HSE06 predicts that tetragonal B2CSe (I-42d) has a calculated band-gap energy of 1.59 eV.
PET-OMAD-S (machine-learned potential) predicts that rhombohedral Au-In-Ag compound Au2In3Ag (R3m) has a lowest zone-center optical phonon frequency (negative if imaginary) of 27.08 cm-1.
PBEsol predicts that rhombohedral V2IrC (vanadium iridium carbide) (R-3m) (remark: without LO-TO splitting) has a top zone-centre optical mode of 741 cm-1.
PBEsol predicts that orthorhombic SiO2 (silica) (C222_1) (pressurized to 2 GPa) has a Voigt–Reuss–Hill shear modulus of 24.63 GPa, an aggregate Young's modulus Y (VRH) of 56.46 GPa, a polycrystalline Poisson's ratio ν (Hill average) of 0.146, a polycrystalline P-wave velocity of 4.988 km/s and a transverse wave speed cT in a polycrystalline solid of 3.211 km/s. As measured, SiO2 (amorphous) at ambient pressure has a Young's modulus of 73 GPa (bulk), a longitudinal speed of sound of 5.96 km/s (typical value for silica optical fibre) and a transverse speed of sound of 3764 m/s, or 3.764 km/s (293 K). As measured, SiO2 (amorphous, fused silica) at ambient pressure has a shear modulus of 31.2 GPa (listed as c44 of the isotropic solid). As measured, SiO2 (amorphous, vitreous) at ambient pressure has a Poisson's ratio of 0.17 (298 K).
r2SCAN+rVV10 predicts that rhombohedral NaAg2BiBr6 (sodium silver bismuth bromide) (R3) has a calculated band-gap energy of 2.63 eV.
sX-LDA predicts that cubic Cu6O8Si (F-43m) has a calculated band-gap energy of 1.80 eV.
AM05 predicts that triclinic ordered Ba0.5Sr0.5Al2O4 (P1) has a formation enthalpy of -3.00 eV atom⁻¹.
LDA gives trigonal LiSrTlCl6 (lithium strontium thallium chloride) (P312) (remark: doubtful: it includes the strain energy of another functional's geometry) a formation enthalpy of -1.67 eV atom⁻¹.
r2SCAN+SOC predicts that rhombohedral Ba-Pt compound BaPt3 (R-3m) (remark: doubtful) has a Fermi velocity averaged over the Fermi surface of 5.028 10⁵ m/s.
rMGGAC gives YInSTe (R3m) (remark: doubtful) an electron effective mass m* of 1.14 m_e.
r²SCAN gives tetragonal Sc2Al2BiSb (scandium aluminum bismuth antimonide) (I4mm) an atomic volume of 22.4 Å3/atom.
r²SCAN predicts that trigonal Te (tellurium) (P3_121) (pressurized to 1.5 GPa) (remark: doubtful: two programs disagree under PBEsol) has a linear thermal expansivity along c at 300 K of 0.484 ×10⁻⁶ K⁻¹. Measurements on Te (A8, P3121) at ambient pressure find a linear thermal expansion coefficient of -1.6 10⁻⁶/K (along c).